First-principles data

Si dangling bond with three N back-bonds and added NH2 near the Si3N4 interface on the polar faces of GaN, Si3N4/GaN interface #2 (N-polar, (000-1)), 5.1 Å on the amorphous Si3N4 side by DFT (r2SCAN) (remark: one site in one model; the site was built around H, so may be tight; a lower structure may be missing; not checked against measurements) -> binding energy (positive if bound) relative to a free NH2 radical (charge 0 before and after) 4.23 eV, binding energy (positive if bound) relative to a free NH2 radical (Fermi level at the VBM of GaN) 3.26 eV, binding energy (positive if bound) relative to a free NH2 radical (Fermi level at mid-gap of GaN) 4.23 eV, binding energy (positive if bound) relative to a free NH2 radical (Fermi level at the CBM of GaN) 4.23 eV
a Si dangling bond (backed by two Si and one Ge) with added NH2 near the interface of SiO2 on Si0.5Ge0.5(001) strained to Si, 0.8 Å into the Si0.5Ge0.5 from interface 2 by DFT (r2SCAN) (remark: one site in one model; the site was built around H, so may be tight; a lower structure may be missing; its depth differs with its charge; not checked against measurements) -> binding energy (positive if bound) relative to a free NH2 radical (charge 0 before and after) 3.49 eV, binding energy (positive if bound) relative to a free NH2 radical (Fermi level at the VBM of Si0.5Ge0.5) 3.49 eV, binding energy (positive if bound) relative to a free NH2 radical (Fermi level at mid-gap of Si0.5Ge0.5) 3.48 eV, binding energy (positive if bound) relative to a free NH2 radical (Fermi level at the CBM of Si0.5Ge0.5) 3.27 eV